{"compound": "Ru4TaHf3", "space_group": "Im-3m, no. 229", "method": "r2SCAN", "mean surface energy of the equilibrium morphology [J/m2]": 2.39, "degree of flatness of the equilibrium particle shape": 1, "equilibrium crystal shape (ECS) elongation": 1, "degree of sphericity of the equilibrium crystal habit": 0.95, "E_form (5 nm NP) [eV/atom]": -0.421}